Simulation summary

| compound | space group | case | theory | N(E) within ~0.2 eV of EF [states/eV per atom] |
|---|---|---|---|---|
| AgSr₂(001) | Pnma | t_film = 11.1 Å | GGA-PBEsol | 0.666 |
| Bi₂Zn₂Ca | P3̄m1 | - | DFT-LDA | 0.085 |
| Ta5Sn | Cmmm | (010) surface, 13.7 Å film | MS-B86bl | 0.968 |
| AlAu₆MgBa₂ | R3̄m | - | EV93 | 0.440 |